Computed values

Crystal, Symmetry, Functional, Result
Ca2BN, "Cmcm, no. 63", DFT-r2SCAN, formation energy -0.55 eV per atom
Ni2ZrTe3, "P21/m, no. 11", r²SCAN+rVV10, shear modulus 16 GPa; Young's modulus 42 GPa